crystal, symmetry, system, method, mean distance to the nearest neighbour [Å], mean distance from the Sb site to its 4 nearest neighbours [Å]
NiSbO4, "I4_1md, #109", on the lattice of NiPO4, DFT (r2SCAN), 1.806, 1.867